DFT results

formula, space group, case, functional, remark, formation energy [eV/atom]
HfVS2Se2, Cm, "sheet, 1 layer", r2SCAN+D3(BJ), -, -1.21
CaMg5La2, I4/mmm, -, r²SCAN, -, -0.08
Fe3Co3Ni, I4mm, -, r2SCAN+rVV10, doubtful: it includes the strain energy of another functional's geometry, -0.03
MoRu6, C2/m, -, r2SCAN+SOC, -, 0.09
BeHg3Te2S2, Amm2, -, mBEEF, -, -0.23
Co7Pd2Ni5, P3m1, -, HSE06, doubtful: it includes the strain energy of another functional's geometry, -0.02
La4Ti2Zn2Bi3AsO4, Fmm2, -, GGA-PBEsol, -, -1.74
Ag2InAsSe4, Aem2, -, r²SCAN, -, -0.26